rVV10 run on krypton in R-3m, no. 166 finished: computed minimum direct band gap = 6.751 eV [lab value: Kr (solid, Fm-3m): band gap = 11.6 eV (single crystal)]
mTASK run on BiAs3Se6 in P21/m, no. 11, (001) biaxial strain, ε = +1.5% finished: computed minimum direct band gap = 1.230 eV
HSE06+D3 run on ZrP2O6H2 in P-3m1, -1.6% biaxial strain in the (0001) plane finished: computed minimum direct band gap = 6.372 eV, E_strain = 4.554 meV/atom, average of the two in-plane principal stresses (tension taken as positive) = -3.349 GPa
DD-r2SCANH run on carbon dioxide in Pbcn, no. 60 finished: computed minimum direct band gap = 12.04 eV